Compound	Symmetry	System	Theory	Result
Au2IBr	I41md	-	PBE+D3(BJ)	ρ_calc 8.082 g/cm^3; avg. NN distance r_NN 2.476 angstrom; cell parameter a 7.214 angstrom; cell parameter along the c axis 9.488 angstrom; average distance from the I site to its 2 nearest neighbors 2.562 angstrom
CuPb₃Zr₅	P6₃/mcm	-	r²SCAN	density of states N(E) averaged over approximately E_F ± 0.4 eV 0.718 states/eV per atom
BaAl2HfO6	R32	-	TPSS	theoretical smallest direct gap 3.391 eV
Ni₃Ru₃Ta₂	Pmmm	-	PET-OMat-S (machine-learned potential)	ΔE_f -0.30 eV atom⁻¹
ordered In₀.₆Ga₀.₄P	I4̄m2	uniaxially strained by -2.4% along [100]	GFN1-xTB (tight binding)	cell volume per atom 24.3 Å³ per atom
InAlSb2	Pmn21	-	HSE	theoretical energy band gap 1.01 eV
BaO₆PbTi₂	Pmm2	-	GGA-PBEsol	ΔE_f -2.77 eV atom⁻¹
ordered Ba₀.₅Ca₀.₅HfO₃	P4/mmm	-	GGA-PBEsol	cell volume per atom 14.0 Å³ per atom